Calculated properties

α-Al2O3(0001) after fluorination, with 15.3 F atoms/nm² in bridge sites, surface Al atom (bonded to 2 F and 3 O, and to C of the adsorbate; 0.8 Å below the adsorbate-free surface's top heavy atom) beside reacted CH2 (turned into CH2F (with F from the slab, on Al)), at a coverage of 0.73/nm²; HSE06 ΔSCF on r2SCAN+rVV10 geometries (remark: its lab check passed, but had no case like this; its calibration, in a metal, may not carry over; other products may be lower); Al 2p3/2 binding energy (referenced to the vacuum level of the adsorbate-free surface, calibrated to one measured line) 81.24 eV